[DFT (PBEsol)] Ge2Si (space group Imma), neutral Ge-on-Si antisite, 30-atom cell: mean outward relaxation of the nearest neighbours around the defect = 0.041 Å, maximum host-atom displacement Δr_max = 0.041 Å
[revPBE] CuAl2S4, sheet (remark: doubtful): work function = 6.6 eV
[DFT (PBE)] rocksalt AlAs, (001) facet, 8.0 Å thick: work function = 4.8 eV
[DFT (PBE)] Ba2S3 (space group No. 109), (110) facet, 6.5 Å thick: ionization potential (IP) = 4.0 eV